DFT results

## amorphous InGaZnO4 with a low mass density of 5.53 g cm⁻³, O atom (bonded to 3 In; 2.77 Å from the defect) at an O vacancy holding two H (charge +2; as one H on metal and a hydroxyl; the missing O was bonded to 1 In, 1 Ga and 1 Zn; nearest metals Zn at 1.9 Å, In at 2.1 Å, Ga at 2.7 Å, Zn at 3.4 Å and Zn at 3.4 Å)
HSE06 on r2SCAN geometries results
remark: such values missed their lab check; a learned potential made the glass
electric quadrupole coupling constant C_Q of the O-17 nucleus: 4.64 MHz